Formula  Symmetry  System  Functional  Remark  Surface energy [J/m²]
quaternary Heusler TiFeCoAl  -  (111) facet, no spin  r2SCAN  may be polar  3.41
trigonal barium calcium phosphide (BaCa$_2$P$_2$)  P$\bar{3}$m1  (20$\bar{2}$1) facet  r2SCAN  -  0.65